First-principles data

Formula & Symmetry & Theory & Bulk modulus [GPa] \\
\hline
tetragonal Ta3PdPt2 & P4/mmm & GGA-PBEsol & 257 \\